Simulation summary

HSE06 on r²SCAN geometries predicts that interstitial germanium atom at a pure-edge Lomer dislocation in Si [Fd-3m] (Burgers vector 1/2⟨110⟩, line along ⟨110⟩, glide plane (001), core structure: 5/7 ring, one defect per 15.4 Å of line) (remark: the same calculation in r2SCAN missed its lab check; the crystal between the cell's cores is strongly sheared) has a defect–dislocation interaction energy, attraction counted as positive, Fermi energy 0.23 eV above the valence band edge of 1.69 eV and a defect–dislocation interaction energy, attraction counted as positive, Fermi energy 0.93 eV above the valence band edge of 2.68 eV.

dielectric-dependent r²SCAN hybrid on r²SCAN geometries gives Si-site B at the 90° C-core Shockley partial in SiC [F-43m] (Burgers vector 1/6⟨112⟩, line along ⟨110⟩, glide plane (111), core structure: glide set, with the double-period reconstruction, one defect per 12.3 Å of line) (remark: the same calculation in r2SCAN missed its lab check in Si) a dislocation binding energy with the Fermi level at the middle of the band gap, positive if attractive, defect charge -1 in the bulk and 0 at the dislocation core of 0.84 eV.

dielectric-dependent r²SCAN hybrid on r²SCAN geometries gives Sb on As's site at the Ga core of the Lomer edge dislocation in GaAs [F-43m] (Burgers vector 1/2⟨110⟩, line along ⟨110⟩, glide plane (001), core structure: 5/7 ring, one defect per 16.0 Å of line) (remark: the same calculation in r2SCAN missed its lab check in Si; the crystal between the cell's cores is strongly sheared) a segregation energy to the dislocation for charge state 0, sign chosen so that positive means attraction of 0.77 eV.